Simulation summary

At the r2SCAN+SOC level, monoclinic ordered KAuSe0.25S0.75 (space group Pm) shows a formation energy of -0.86 eV per atom.